{"compound": "adlayer of atomic Cu on Al/Cu-terminated θ-CuAl2(101)", "system": "surface cell area 1.41 nm²", "method": "rev-vdW-DF2", "remark": "not checked against measurements; the surface itself rearranges; may be far too high, as forms that rebuild the surface were set aside", "mean formation energy per adsorbate (8.5 per nm², against Cu(s)) [eV]": -0.04}
{"compound": "an adlayer of CH3C on Al-terminated D023-ZrAl3(110)", "system": "1.47 nm² cell", "method": "optB88-vdW//rev-vdW-DF2", "remark": "not checked against measurements", "mean formation energy per adsorbate (0.7 per nm², against CH4(g) and H2(g)) [eV]": 1.89, "mean formation energy per adsorbate (2.7 per nm², against CH4(g) and H2(g)) [eV]": 1.99, "mean formation energy per adsorbate (4.1 per nm², against CH4(g) and H2(g)) [eV]": 2.01, "mean formation energy per adsorbate (5.4 per nm², against CH4(g) and H2(g)) [eV]": 2.07, "mean formation energy per adsorbate (6.8 per nm², against CH4(g) and H2(g)) [eV]": 2.15}